DFT results

LaEuTe2 (R-3m); r²SCAN+rVV10; resistivity–mean free path product along the worst axis 27.8 ×10⁻¹⁶ Ω m²